PBEsol run on Au3NbTe4 (space group P-42m) finished: formation energy = 0.0 eV atom⁻¹
MS-PBEl run on ReCoGe (space group P-62m, no. 189) (remark: doubtful: it includes the strain energy of another functional's geometry) finished: formation energy = 0.0 eV atom⁻¹
SevenNet-0 (machine-learned potential) run on PtCoNi (space group P3m1) finished: formation energy = 0.1 eV atom⁻¹
HSE06 run on CsNa2VO4 (space group I-42m) finished: formation energy = -2.2 eV atom⁻¹
MACE-MPA-0 (machine-learned potential) run on ZrRuFeGe (space group F-43m, no. 216) finished: formation energy = -0.4 eV atom⁻¹
PBEsol run on GdInS2 (space group R-3m, no. 166) finished: formation energy = -1.4 eV atom⁻¹
r2SCAN run on Pu3Pb (space group P4mm, no. 99) finished: formation energy = -0.5 eV atom⁻¹
r2SCAN run on Mg3HfTi2Pd6 (space group Cmmm, no. 65) finished: formation energy = -0.7 eV atom⁻¹
PET-OMat-S (machine-learned potential) run on CoNiAg14 (space group Cmmm, no. 65) finished: formation energy = 0.1 eV atom⁻¹
SevenNet-0 (machine-learned potential) run on Ti3Ni2In3 (space group P-62m, no. 189) finished: formation energy = -0.3 eV atom⁻¹
r2SCAN run on ZrPt5Co2 (space group I4/mmm, no. 139), FM state finished: formation energy = -0.6 eV atom⁻¹
r2SCAN run on ScNbBi (space group I4/mmm, no. 139) finished: formation energy = -0.4 eV atom⁻¹
PBEsol run on Li2SiS3 (space group Cmc21) finished: formation energy = -1.1 eV atom⁻¹
LDA run on ZnIn2SnN4 (space group Pm, no. 6) finished: formation energy = -0.2 eV atom⁻¹
PBEsol run on BaSrLiRuO6 (space group F-43m, no. 216) finished: formation energy = -2.0 eV atom⁻¹
WC run on YRh2P2 (space group P4/nmm, no. 129) (remark: doubtful: it includes the strain energy of another functional's geometry) finished: formation energy = -1.1 eV atom⁻¹
r2SCAN+rVV10 run on SnReS2Se2 (space group C2/m, no. 12) finished: formation energy = -0.4 eV atom⁻¹
AM05 run on PbMn4Se2Te3 (space group I-4m2, no. 119) (remark: doubtful: it includes the strain energy of another functional's geometry) finished: formation energy = 0.1 eV atom⁻¹
PBEsol run on Fe5Co4Pt (space group P4/mmm, no. 123) finished: formation energy = 0.0 eV atom⁻¹
AM05 run on MoCu8 (space group I4/mmm, no. 139) (remark: doubtful: it includes the strain energy of another functional's geometry) finished: formation energy = 0.2 eV atom⁻¹
MACE-MPA-0 (machine-learned potential) run on SiO2 (space group C2/m, no. 12) finished: formation energy = -2.7 eV atom⁻¹; vs experimental value: SiO2 (alpha quartz, P3121): formation enthalpy = -910.94 kJ/mol
r2SCAN run on Ba2AsVN4 (space group P4mm, no. 99) (remark: doubtful: it includes the strain energy of another functional's geometry) finished: formation energy = -0.7 eV atom⁻¹
PBEsol run on BaGa2Al2O7 (space group R32, no. 155) finished: formation energy = -2.3 eV atom⁻¹
LDA run on Hg3MgSTe3 (space group R3m, no. 160) finished: formation energy = -0.3 eV atom⁻¹